Formula; System; Method; Remark; ¹⁷O quadrupolar coupling constant C_Q [MHz]
underdense amorphous InGaZnO4 of density 4.75 g/cm³; "O atom (bonded to 1 In, 1 Ga and 1 Zn; 2.83 Å from the defect) at interstitial H (charge -1; as H on metal; nearest metals In at 1.7 Å, In at 3.0 Å, Ga at 3.2 Å, In at 3.3 Å and Zn at 3.6 Å)"; LAK on r2SCAN geometries; "such values missed their lab check; a learned potential made the glass; usually not the lowest form at this charge"; 5.55